Computed values

We ran r²SCAN on the (11-20) face of silver subfluoride (Ag<sub>2</sub>F) (P-3m1) (t<sub>film</sub> = 7.4 Å) and found that its density of states within about 0.2 eV of the Fermi level is 0.135 states/eV per atom.

We ran revPBE on a (110) film of CoTi (about 8 Å thick, with Pt for the outermost Ti) and found that its density of states within about 0.2 eV of the Fermi level is 1.100 states/eV per atom, its spin polarisation near the Fermi level is -51.66 % and its largest spin moment on one atom is 1.631 μB.

When a two-dimensional crystal of cobalt monoselenide (P4/nmm) (1 ML) is calculated with DFT-LDA (remark: doubtful: the average over energy may be far from the value at the Fermi level itself, and can even change the other way), the density of states within about 0.2 eV of the Fermi level is 1.141 states/eV per atom.

We ran GGA-PBEsol on wolfram and found that its density of states within about 0.2 eV of the Fermi level is 0.456 states/eV per atom and its mean Fermi velocity is 8.199 10⁵ m/s.

We ran r²SCAN on TiFe (Pm-3m) and found that its density of states within about 0.2 eV of the Fermi level is 0.203 states/eV per atom and its mean Fermi velocity is 5.312 10⁵ m/s.

We ran r²SCAN on CdZn (P-6m2) and found that its density of states within about 0.2 eV of the Fermi level is 0.284 states/eV per atom and its mean Fermi velocity is 12.45 10⁵ m/s.

When Al<sub>4</sub>Ni<sub>3</sub> (C2/m) is calculated with AM05, the density of states within about 0.2 eV of the Fermi level is 0.498 states/eV per atom.

We ran GGA-PBE on an AlCuNi(11-20) slab (P3m1) (t<sub>film</sub> = 6.6 Å) and found that its density of states within about 0.2 eV of the Fermi level is 0.774 states/eV per atom.

When a Li<sub>5</sub>Sn<sub>2</sub>(0001) slab (R-3m) (t<sub>film</sub> = 6.6 Å) is calculated with PBE+SOC, the density of states within about 0.2 eV of the Fermi level is 0.409 states/eV per atom.

We ran r²SCAN on ordered Hf<sub>0.5</sub>Zr<sub>0.5</sub>N (P-6m2) and found that its density of states within about 0.2 eV of the Fermi level is 0.256 states/eV per atom.

We ran DFT-LDA on a two-dimensional crystal of HfSe<sub>4</sub>V (P2/m) (2L) and found that its density of states within about 0.2 eV of the Fermi level is 0.509 states/eV per atom, its spin polarisation near the Fermi level is 73.69 % and its largest spin moment on one atom is 1.154 μB.

When ordered Mo<sub>0.5</sub>W<sub>0.5</sub>Si<sub>2</sub> (Cmmm) is calculated with GGA-PBEsol (remark: doubtful), the density of states within about 0.2 eV of the Fermi level is 0.085 states/eV per atom.

When a calcium pernitride(100) slab (I4/mmm) (t<sub>film</sub> = 8.9 Å) is calculated with r²SCAN, the density of states within about 0.2 eV of the Fermi level is 0.569 states/eV per atom.

We ran r2SCAN+D3(BJ) on a Hf<sub>2</sub>Pd(100) slab (I4/mmm) (t<sub>film</sub> = 8.2 Å) and found that its density of states within about 0.2 eV of the Fermi level is 0.674 states/eV per atom.

When a MoN<sub>2</sub>Nb(11-20) slab (P3m1) (t<sub>film</sub> = 4.4 Å) is calculated with r²SCAN, the density of states within about 0.2 eV of the Fermi level is 0.528 states/eV per atom.

When a CsCl-type iron rhodium(110) slab (t<sub>film</sub> = 8.4 Å) is calculated with DFT-LDA, the density of states within about 0.2 eV of the Fermi level is 1.124 states/eV per atom, the spin polarisation near the Fermi level is -39.29 % and the largest spin moment on one atom is 3.090 μB.